DFT results

Crystal & Symmetry & Method & Result \\
\hline
magnesium gallium sulfide & R$\bar{3}$m, no. 166 & r²SCAN+rVV10 & EFG tensor eigenvalue V$_{zz}$ for Mg -0.113 ×10²¹ V/m²; EFG asymmetry parameter η at the Mg site 0.00; size of the Mg NMR quadrupolar coupling C$_Q$ 0.546 MHz; highest NQR transition frequency for Mg 0.164 MHz; EFG tensor eigenvalue V$_{zz}$ for Ga -7.09 ×10²¹ V/m²; EFG asymmetry parameter η at the Ga site 0.00 \\
SrZn$_2$InSn & I4mm, no. 107 & r2SCAN meta-GGA & EFG tensor eigenvalue V$_{zz}$ for Sn 3.77 ×10²¹ V/m²; EFG asymmetry parameter η at the Sn site 0.00 \\